- hydroxylated (101) face of α-cristobalite SiO₂ with 4.9 OH nm⁻² present as single silanols, band of the O-H stretch of hydrogen-bonded OH bonded to Si (one mode per cell) at the reacting site before the step Hf-O-H* + Hf(NMe2)4 → Hf-O-Hf(NMe2)3* + HNMe2 (earlier: HfCl4 binds at O-H and loses Cl as HCl, then H2O replaces the grafted group's Cl with OH, releasing HCl (three times)), simulation cell of 1.6 nm²: rev-vdW-DF2 (remark: not checked against measurements) IIR per cell (E ⊥ surface) 240 km/mol